According to Boltzmann equation in the hybrid HSE06, CaHf6TiCo6PtSb7As in R3m has a share of the lattice thermal conductivity that is tunnelling between modes at 300 K by the Boltzmann equation in HSE06 of 3.84 % and a mean width of the phonons, as a share of their frequency, in HSE06 at 300 K of 0.6 %.
At the PBEsol level, NaY2Hf4C2N5 in R-3m shows a bulk modulus of 164 GPa.
At the r2SCAN level, NaMo3Te3 in P63/m shows a contrast of the reflectance between polarisations at 555 nm of 15 points.
At the LDA level, TiIrBe2 in Fm-3m shows a volume of 11 Å³ per atom.
According to r2SCAN, Sc2Zr2GeO6(BO3)2 in C2 has a density of 4.56 g/cm³, an energy above competing phases of 84 meV/atom and a cohesive energy of 6.79 eV/atom.
According to HSE06, copper aluminium disulphide in I-42d has a formation energy of -0.9 eV per atom.
At the r2SCAN level, Cu8AlGe in P21 shows a density of 8.24 g/cm³, an energy above competing phases of 20 meV/atom, a cohesive energy of 3.92 eV/atom and a states at Fermi level of 0.18 per eV per atom.
According to PBEsol, Sc2Al5Si in P4/mmm has a theoretical band gap of 0.0 eV.
According to r2SCAN, Sc3Os3BeGe2(10-11) in P-62m has a surface energy of 2.1 J/m².
At the r2SCAN level, LiGaAl2O5 in Ima2 shows a net magnetic moment of 0.0 μB per atom.
According to AMSET without the carriers' screening of phonons (r2SCAN's bands fitted to HSE06's, with spin-orbit coupling), Na3HTe in Pnma has a mobility of holes at 900 K by AMSET of 0.0 cm²/(V s), a peak power factor with holes at 900 K by AMSET of 1.2 μW/(cm K²), a Seebeck coefficient with 10¹⁹ holes per cm³ at 900 K by AMSET of 579 μV/K, a peak figure of merit with holes at 900 K for an assumed lattice of 0.10, a mobility of holes at 900 K by AMSET along the second-best axis of 0.0 cm²/(V s) and a rate at which polar phonons scatter holes in the pure crystal at 900 K of 1481.9 per ps.
According to r2SCAN, Sb4TeS5 in Pmn21 has an electronic permittivity by r2SCAN of 11.26.
According to DD-RSH-CAM with spin-orbit coupling, Na6MgBr8 in Fm-3m has a theoretical band gap of 7.3 eV.
According to HSE06, (NO2)SbF6 in Cmmm has a theoretical least direct gap of 5.82 eV.
According to HSE06, Cs4ZnSnBi2Te2 in C2/m has a formation energy of -0.7 eV per atom.
According to Boltzmann equation in PET-MAD, on a structure that the potential relaxed and DFT didn't, BeNb2O4 in P63/mmc (temperature: 300) has a share of the lattice thermal conductivity that is tunnelling between modes at 300 K by the Boltzmann equation in a learned potential of 2.40 %, a share of the heat-carrying phonons' scattering that is by four-phonon collisions at 300 K by the Boltzmann equation in a learned potential of 3.7 %, a free path beyond which half of the heat is carried at 300 K by the Boltzmann equation in a learned potential of 56.0 nm, a lattice thermal conductivity along a at 300 K by the Boltzmann equation in a learned potential of 21.06 W/(m K), a lattice thermal conductivity along b at 300 K by the Boltzmann equation in a learned potential of 21.06 W/(m K) and a lattice thermal conductivity along c at 300 K by the Boltzmann equation in a learned potential of 13.68 W/(m K).